DFT results

AlOCl on GaGeTe | r2SCAN+rVV10 with HSE06 band edges | electron barrier from the lower sheet into the upper: 2.32 eV
LiO(10-10) (P63/mmc)/AlInP2(100) (P-4m2) [zincblende (110)] heterojunction | r2SCAN+rVV10 with HSE06 band edges | valence offset (film less substrate): -0.0365 eV | conduction offset (film less substrate): 2.14 eV